First-principles data

## Al$_2$PtRhLa (100) (space group P4/nmm), 8.7 Å film
PBEsol results
density of states N(E) averaged over approximately E$_F$ ± 0.2 eV: 0.733 states/eV per atom

## La3Y2ScTe6 (space group C2/m), neutral Te vacancy (next to 3 La, 2 Sc and 1 Y), 36-atom cell, from the pure elements
vdW-DF3-opt2 results
remark: doubtful: it includes the strain energy of another functional's geometry
defect formation energy: 3.9 eV